Simulation summary

HgCd3S4 (space group R3m) by HSE06 => calculated direct gap E$_g$,dir 1.480 eV
ordered In$_{0.25}$Ga$_{0.75}$As (space group Pmm2), (010)-plane biaxial strain: +0.5% by HSE06 => calculated direct gap E$_g$,dir 0.855 eV, energy relative to the unstrained structure 0.552 meV/atom, average in-plane normal stress (+ tensile, − compressive) 0.723 GPa; vs experimental value: In0.25Ga0.75As (alloy, F-43m): band gap 1.18 eV (film, strained on GaAs, optical measurement)